| formula | space group | system | functional | remark | result |
|---|---|---|---|---|---|
| rhombohedral Ag8 La1 Te6 | R3̄ | - | HSE | - | calculated energy gap 0.0 eV |
| monoclinic Au3 Ba1 Ge1 | C2/m | As on the Ge site (As_Ge), 1 in 6 | GGA-PBEsol | - | substitution energy 0.1 eV |
| rhombohedral Co1 Fe3 Ni3 | R3m | - | MEAM (force field) | - | min. optical phonon freq. at Γ (imag. as negative) 53.58 cm^-1 |
| NbPd2 | - | (110) film, about 9 Å thick, with Ta for the outermost Nb | GGA-PBEsol | - | electron work function 4.9 eV |
| hexagonal Ge2 In3 Mg3 Ni1(101̄0) | P6̄2m | 12.5 Å film | r²SCAN | - | surface formation energy 0.6 J/m2 |
| monoclinic Ge7 S3 Se4 | Cm | neutral H in an interstitial position (Hᵢ), 42-atom cell | HSE | - | calculated gap between the highest occupied and lowest unoccupied levels 0.000 eV |
| tetragonal spinel GeCu₂O₄ | - | P on the Cu site (P_Cu), 1 in 8 | r²SCAN | doubtful: the moment doesn't fit the electron count, so bands are partly filled on this k-mesh | cell spin magnetic moment 0.608 μB; maximum local spin moment 0.607 μB |
| rhombohedral Al2 Ga3 N3 P2 | R3m | - | r2SCAN+SOC | - | near-Fermi-level density of states (DOS, window half-width ≈ 0.2 eV) 0.059 states/eV per atom |
| orthorhombic Al1 In2 Pd1 Rh2 Zr3 | Amm2 | - | GGA-PBEsol | - | bulk modulus B 143 GPa |
| rhombohedral Hf1 Ni2 Si2 Ti1(112̄0) | R3m | 9.9 Å film | HSE | - | calculated lowest direct band-gap energy E_dir 0.210 eV |
| tetragonal Ba2 Hf1 Nb1 O6 | I4/mmm | P on the O site (P_O), 1 in 18 | GGA-PBEsol | - | near-Fermi-level density of states (DOS, window half-width ≈ 0.4 eV) 0.193 states/eV per atom |
| tetragonal Al4 Co1 Fe2 | I4/mmm | neutral missing Fe atom (V_Fe), 28-atom cell | r2SCAN+rVV10 | doubtful: the average over energy may be far from the value at the Fermi level itself, and can even change the other way | near-Fermi-level density of states (DOS, window half-width ≈ 0.4 eV) 0.675 states/eV per atom |